First-principles data

Compound & Symmetry & System & Method & Result & expt. \\
\hline
hexagonal YAlO3 & P63/mmc & - & DFT-PBEsol & density 4.665 g/cm³; mean distance to the nearest neighbour 1.931 Å; lattice constant a 3.444 Å; lattice constant c 11.36 Å; mean distance from the Y site to its 6 nearest neighbours 2.240 Å & a = 3.68, c = 10.52 Å ((1,0)-type); YAlO3 (Pnma): density 5.37 g/cm³ (298 K, Ce-activated) \\
AsNi₂PSe₆ & Cm & -3.6% equibiaxial strain in (001) & rev-vdW-DF2 & lattice constant a 6.008 Å; lattice constant b 10.40 Å; lattice constant c 6.570 Å; density 5.801 g/cm³; mean distance to the nearest neighbour 2.337 Å; shortest distance from P to its first shell of neighbours 2.239 Å & - \\
LaTe₆Y & - & 2D form & DFT-PBEsol & lattice constant a 4.320 Å; mean distance to the nearest neighbour 3.123 Å; height between the outermost atoms 9.233 Å; shortest distance from Y to its first shell of neighbours 3.180 Å; longest distance from Y to its first shell of neighbours 3.279 Å & - \\
Ti2NCl & P-6m2 & - & PET-OMAD-S (machine-learned potential) & volume 11.9 Å³ per atom & - \\
PbS₂Zn & R-3m & at 6 GPa & PET-OMat-S (machine-learned potential) & volume 19.8 Å³ per atom & - \\
BaPbS₄Sn₂ & C2/m & +1.5% equibiaxial strain in (010) & DFT-PBEsol & volume 27.0 Å³ per atom & - \\
ordered Mo₀.₅W₀.₅ & Cmmm & - & PET-MAD-S 1.6 (machine-learned potential) & lowest optical phonon at the zone centre (negative if imaginary) 128.1 cm⁻¹ & - \\
Ru2Ir & C2/c & - & DFT (LDA) & energy of formation -0.05 eV per atom & - \\
Mo6PbSn & Pm-3 & - & DFT-PBE & energy of formation 0.26 eV per atom & - \\
AuCu3-type LaTl₃ & - & - & DFT-r2SCAN & volume 28.6 Å³ per atom & - \\
GeNiPdSi & Pmm2 & at 4.5 GPa & DFT-r2SCAN & calculated band gap 0.00 eV & - \\
As₂Sb₂Zn₄Zr & P4/mmm & -3% equibiaxial strain in (001) & DFT-r2SCAN & volume 21.6 Å³ per atom & - \\